| formula | space group | functional | remark | result | measured |
|---|---|---|---|---|---|
| tetragonal Cd2Hg | #139 | r2SCAN meta-GGA | - | elongation of the equilibrium shape 1.6; flatness of the equilibrium shape 1; share of the equilibrium shape on its main form of face 66 %; mean surface energy of the equilibrium shape 0.41 J/m²; formation energy of a 5 nm particle 0.078 eV per atom; sphericity of the equilibrium shape 0.86 | - |
| dolomite-type SrMgC2O6 | - | r2SCAN meta-GGA | - | elongation of the equilibrium shape 1; flatness of the equilibrium shape 1.356; share of the equilibrium shape on its main form of face 85 %; mean surface energy of the equilibrium shape 0.53 J/m²; formation energy of a 5 nm particle -2.274 eV per atom; sphericity of the equilibrium shape 0.85 | - |
| orthorhombic Sc5Si2Te2 | #64 | r2SCAN meta-GGA | - | elongation of the equilibrium shape 1; flatness of the equilibrium shape 2.328; share of the equilibrium shape on its main form of face 53 %; mean surface energy of the equilibrium shape 0.72 J/m²; formation energy of a 5 nm particle -0.919 eV per atom; sphericity of the equilibrium shape 0.81 | - |
| CuIn2AsTe2 | I-4m2 | r2SCAN+rVV10 | - | elongation of the equilibrium shape 1; flatness of the equilibrium shape 1.44; share of the equilibrium shape on its main form of face 45 %; mean surface energy of the equilibrium shape 0.534 J/m²; formation energy of a 5 nm particle -0.211 eV per atom; sphericity of the equilibrium shape 0.91 | - |
| orthorhombic Sc4Sb3S | #65 | r2SCAN+rVV10 | - | elongation of the equilibrium shape 1.1; flatness of the equilibrium shape 1.003; share of the equilibrium shape on its main form of face 69 %; mean surface energy of the equilibrium shape 0.67 J/m²; formation energy of a 5 nm particle -1.187 eV per atom; sphericity of the equilibrium shape 0.81 | - |
| Heusler GaNbNi2 | - | r2SCAN+rVV10 | - | elongation of the equilibrium shape 1; flatness of the equilibrium shape 1; share of the equilibrium shape on its main form of face 39 %; mean surface energy of the equilibrium shape 2.368 J/m²; formation energy of a 5 nm particle -0.132 eV per atom; sphericity of the equilibrium shape 0.97 | - |
| FeCo2B | Pnma | r2SCAN meta-GGA | - | elongation of the equilibrium shape 1.01; flatness of the equilibrium shape 1.04; share of the equilibrium shape on its main form of face 20 %; mean surface energy of the equilibrium shape 2.658 J/m²; formation energy of a 5 nm particle 0.017 eV per atom; sphericity of the equilibrium shape 0.97 | - |
| orthorhombic PdTe4 | #53 | r2SCAN meta-GGA | - | elongation of the equilibrium shape 1.12; flatness of the equilibrium shape 2.249; share of the equilibrium shape on its main form of face 39 %; mean surface energy of the equilibrium shape 0.15 J/m²; formation energy of a 5 nm particle -0.090 eV per atom; sphericity of the equilibrium shape 0.83 | - |
| InSc2C MAX phase | - | r2SCAN meta-GGA | - | elongation of the equilibrium shape 1.2; flatness of the equilibrium shape 1; share of the equilibrium shape on its main form of face 40 %; mean surface energy of the equilibrium shape 1.30 J/m²; formation energy of a 5 nm particle -0.483 eV per atom; sphericity of the equilibrium shape 0.92 | - |
| monoclinic Sb4As3Se | #6 | r2SCAN+rVV10 | - | elongation of the equilibrium shape 1.06; flatness of the equilibrium shape 1.226; share of the equilibrium shape on its main form of face 34 %; mean surface energy of the equilibrium shape 0.34 J/m²; formation energy of a 5 nm particle 0.080 eV per atom; sphericity of the equilibrium shape 0.90 | - |
| orthorhombic Ba2GeSe | #63 | r2SCAN+rVV10 | - | elongation of the equilibrium shape 1.11; flatness of the equilibrium shape 1.27; share of the equilibrium shape on its main form of face 59 %; mean surface energy of the equilibrium shape 0.45 J/m²; formation energy of a 5 nm particle -1.387 eV per atom | - |
| tetragonal SnZn2GeAs4 | #82 | r2SCAN+rVV10 | - | elongation of the equilibrium shape 1.041; flatness of the equilibrium shape 1; share of the equilibrium shape on its main form of face 30 %; mean surface energy of the equilibrium shape 0.86 J/m²; formation energy of a 5 nm particle -0.069 eV per atom; sphericity of the equilibrium shape 0.97 | - |
| InSn3Bi | P21/m | r2SCAN+rVV10 | with most of the surface rearranged | elongation of the equilibrium shape 1.06; flatness of the equilibrium shape 1.08; share of the equilibrium shape on its main form of face 18 %; mean surface energy of the equilibrium shape 0.491 J/m²; formation energy of a 5 nm particle 0.225 eV per atom; sphericity of the equilibrium shape 0.96 | - |
| tetragonal ZnZr2 | #139 | r2SCAN meta-GGA | - | elongation of the equilibrium shape 1; flatness of the equilibrium shape 1.06; share of the equilibrium shape on its main form of face 31 %; mean surface energy of the equilibrium shape 1.72 J/m²; formation energy of a 5 nm particle 0.075 eV per atom; sphericity of the equilibrium shape 0.97 | - |
| tetragonal Sc2Ba3F12 | #127 | r2SCAN+rVV10 | - | elongation of the equilibrium shape 1; flatness of the equilibrium shape 1.1; share of the equilibrium shape on its main form of face 74 %; mean surface energy of the equilibrium shape 0.62 J/m²; formation energy of a 5 nm particle -4.254 eV per atom; sphericity of the equilibrium shape 0.89 | - |
| SrSb2 | C2/m | r2SCAN+rVV10 | - | elongation of the equilibrium shape 1.17; flatness of the equilibrium shape 1.203; mean surface energy of the equilibrium shape 0.47 J/m²; formation energy of a 5 nm particle -0.580 eV per atom | - |
| orthorhombic Sn2MgO5 | #63 | r2SCAN meta-GGA | - | elongation of the equilibrium shape 1.046; flatness of the equilibrium shape 1.44; share of the equilibrium shape on its main form of face 52 %; mean surface energy of the equilibrium shape 1.09 J/m²; formation energy of a 5 nm particle -1.971 eV per atom; sphericity of the equilibrium shape 0.87 | - |
| Ti6Al2C | Fm-3m | r2SCAN meta-GGA | - | elongation of the equilibrium shape 1; flatness of the equilibrium shape 1; share of the equilibrium shape on its main form of face 60 %; mean surface energy of the equilibrium shape 1.914 J/m²; formation energy of a 5 nm particle -0.215 eV per atom; sphericity of the equilibrium shape 0.93 | - |
| monoclinic PdAgF4 | #12 | r2SCAN meta-GGA | - | elongation of the equilibrium shape 1.093; flatness of the equilibrium shape 1.75; share of the equilibrium shape on its main form of face 44 %; mean surface energy of the equilibrium shape 0.31 J/m²; formation energy of a 5 nm particle -1.358 eV per atom; sphericity of the equilibrium shape 0.83 | - |
| orthorhombic BiY3Te2 | #71 | r2SCAN+rVV10 | - | elongation of the equilibrium shape 1.02; flatness of the equilibrium shape 1.007; mean surface energy of the equilibrium shape 0.58 J/m²; formation energy of a 5 nm particle -1.268 eV per atom; sphericity of the equilibrium shape 0.81 | - |
| orthorhombic CoMn2Ge | #44 | r2SCAN meta-GGA | - | elongation of the equilibrium shape 1.06; flatness of the equilibrium shape 1.04; mean surface energy of the equilibrium shape 1.252 J/m²; formation energy of a 5 nm particle 0.000 eV per atom | - |
| monoclinic SnCdAg2S4 | #6 | r2SCAN+rVV10 | - | elongation of the equilibrium shape 1.08; flatness of the equilibrium shape 1.213; share of the equilibrium shape on its main form of face 15 %; mean surface energy of the equilibrium shape 0.46 J/m²; formation energy of a 5 nm particle -0.282 eV per atom; sphericity of the equilibrium shape 0.94 | - |
| Ruddlesden–Popper Ti2Sr3O7 | - | r2SCAN meta-GGA | - | elongation of the equilibrium shape 1; flatness of the equilibrium shape 1.325; share of the equilibrium shape on its main form of face 40 %; mean surface energy of the equilibrium shape 0.97 J/m²; formation energy of a 5 nm particle -3.288 eV per atom; sphericity of the equilibrium shape 0.88 | - |
| ScSnO2 | R-3m | r2SCAN meta-GGA | - | elongation of the equilibrium shape 1; flatness of the equilibrium shape 1.3; share of the equilibrium shape on its main form of face 38 %; mean surface energy of the equilibrium shape 0.759 J/m²; formation energy of a 5 nm particle -2.543 eV per atom; sphericity of the equilibrium shape 0.90 | - |
| cubic Zn2Nb3N | #213 | r2SCAN meta-GGA | - | elongation of the equilibrium shape 1; flatness of the equilibrium shape 1; mean surface energy of the equilibrium shape 2.47 J/m²; formation energy of a 5 nm particle -0.406 eV per atom; sphericity of the equilibrium shape 0.98 | - |
| orthorhombic Mo3W2Si3 | #72 | r2SCAN meta-GGA | - | elongation of the equilibrium shape 1.05; flatness of the equilibrium shape 1.04; share of the equilibrium shape on its main form of face 15 %; mean surface energy of the equilibrium shape 2.50 J/m²; formation energy of a 5 nm particle -0.031 eV per atom; sphericity of the equilibrium shape 0.97 | - |
| monoclinic Nb8La3O24 | #12 | r2SCAN meta-GGA | with most of the surface rearranged | elongation of the equilibrium shape 1.07; flatness of the equilibrium shape 1; share of the equilibrium shape on its main form of face 32 %; mean surface energy of the equilibrium shape 1.032 J/m²; formation energy of a 5 nm particle -3.030 eV per atom; sphericity of the equilibrium shape 0.93 | - |
| Ti2NbSi | Cmcm | r2SCAN meta-GGA | - | elongation of the equilibrium shape 1.07; flatness of the equilibrium shape 1.01; share of the equilibrium shape on its main form of face 19 %; mean surface energy of the equilibrium shape 2.314 J/m²; formation energy of a 5 nm particle -0.222 eV per atom; sphericity of the equilibrium shape 0.97 | - |
| monoclinic Sn2Zn2As3N | #5 | r2SCAN+rVV10 | - | elongation of the equilibrium shape 1.03; flatness of the equilibrium shape 1.092; share of the equilibrium shape on its main form of face 22 %; mean surface energy of the equilibrium shape 0.83 J/m²; formation energy of a 5 nm particle 0.003 eV per atom; sphericity of the equilibrium shape 0.95 | - |
| indium phosphide | - | r2SCAN+rVV10 | - | elongation of the equilibrium shape 1; flatness of the equilibrium shape 1; share of the equilibrium shape on its main form of face 93 %; mean surface energy of the equilibrium shape 0.86 J/m²; formation energy of a 5 nm particle -0.174 eV per atom; sphericity of the equilibrium shape 0.92 | surface energy = 0.86 J/m² (single crystal, (110) face, indentation bend fracture) |
| hexagonal Bi2FeHo6 | #189 | r2SCAN+rVV10 | - | elongation of the equilibrium shape 1.19; flatness of the equilibrium shape 1; share of the equilibrium shape on its main form of face 32 %; mean surface energy of the equilibrium shape 1.15 J/m²; formation energy of a 5 nm particle -0.277 eV per atom; sphericity of the equilibrium shape 0.96 | - |
| rhombohedral Ru4Bi3YO14 | #166 | r2SCAN meta-GGA | - | elongation of the equilibrium shape 1.12; flatness of the equilibrium shape 1; share of the equilibrium shape on its main form of face 49 %; mean surface energy of the equilibrium shape 1.06 J/m²; formation energy of a 5 nm particle -1.427 eV per atom; sphericity of the equilibrium shape 0.94 | - |